[HSE] KHfO3 (C2/c), (010) surface, 11.4 Å film: valence band maximum below the vacuum level = 2.8 eV